We ran r2SCAN+rVV10 on monoclinic AgIrBr4 (space group C2/m) and found that its distance to the convex hull is 37 meV/atom, its E_coh is 3.15 eV/atom, its density ρ is 6.75 g/cm3 and its formation enthalpy with spin-orbit coupling is -0.364 eV/atom.